Compound & Symmetry & System & Method & Remark & Result \\
\hline
Ni7Al3 & C2/m & - & HSE06 & - & DOS within ~0.4 eV of E_F 0.402 states/eV per atom \\
C3 N1 Ti2 V2 & R-3m, no. 166 & neutral native N interstitial (N_{i}), 32 atoms per supercell & r²SCAN & - & largest host-atom relaxation distance 0.270 Å \\
Ca1 Pb1 S4 Sr2 & P2/m, no. 10 & Al substituting for Pb (Al_{Pb}), 25% Al-doped & r²SCAN & - & a 7.221 Å; length of lattice vector b 4.168 Å; lattice parameter c 7.260 Å; mean dopant-site bond length (CN = 6) 2.773 Å; change in average atomic volume -2.218 % \\
Sr2CrNbO6 & Fm-3m & - & HSE06 & not the ground state & magnetic moment per atom 0.30 μB/atom \\